First-principles data

Crystal, Symmetry, Case, Theory, Remark, Theoretical photodiode E_g [eV]
PdP2, C2/c, "wavelength: 630, thickness: 600, diameter: 10, bias: 0.5, gap: HSE06, bands: semilocal", "HSE06, with r2SCAN's spin-orbit correction", -, 0.97
orthorhombic As1 In3 P2, "Imm2, No. 44", "wavelength: 670, thickness: 2000, diameter: 20, bias: 3, gap: HSE06, bands: semilocal, hole mobility: 500", "HSE06, with r2SCAN's spin-orbit correction", with an input set by hand, 0.93
Ruddlesden–Popper Sr3Sn2O7, "Cmc2_1, No. 36", "wavelength: 193, thickness: 2000, diameter: 80, bias: 5, gap: G0W0, bands: semilocal", "G0W0 from r2SCAN, with r2SCAN's spin-orbit correction", -, 4.71
orthorhombic thorium tin oxide Th5SnO12, "Pca2_1, No. 29", "wavelength: 248, thickness: 2000, diameter: 80, bias: 5, gap: HSE06, bands: semilocal", "HSE06, with r2SCAN's spin-orbit correction", -, 4.04